First-principles data

| crystal | symmetry | system | method | result | measured |
|---|---|---|---|---|---|
| C2SiTa | P3m1 | - | SCAN | density of states within about 0.4 eV of the Fermi energy 0.393 states/eV per atom | - |
| BaS2Sn | P21/c | (010) face, 12.5 Å film | HSE06@PBE | calculated E_gap 2.65 eV | bulk BaS2Sn (monoclinic, P21/c): band gap 2.4 eV |